InGaZnO₄ (amorphous, quench rate = 3 K/ps), O atom (neighbours Zn at 1.98 Å (which has 4 O), In at 2.03 Å (4 O), In at 2.13 Å (6 O); 2.42 Å from the defect) at an O vacancy (charge +2; the missing O was bonded to 1 In, 1 Ga and 2 Zn; nearest metals Zn at 2.1 Å, Zn at 2.3 Å, In at 2.5 Å, Zn at 3.0 Å and Ga at 3.1 Å), spectral broadening 1 eV, measured ZnO peak used as the energy calibration standard by r2SCAN with half a core hole (remark: not checked against measurements; a learned potential made the glass; includes a lasting rearrangement of the glass) -> σ_peak (O K-edge absorption, 1st of 2 peaks) 1.09 Mb, O K-edge XAS peak cross-section (peak 2 of 2) 0.65 Mb